Calculated properties

crystal; space group; theory; strain at the best match to 4H-SiC(0001) that keeps its symmetry [%]; smallest cell that fits 4H-SiC(0001) within 2% [Å²]; strain at the best simple match to 4H-SiC(0001) that keeps its symmetry [%]; strain at the best simple match to 4H-SiC(0001) [%]
TiTaWGeC₂; P6₃mc; r2SCAN; 1.1; 8; 1.1; 1.1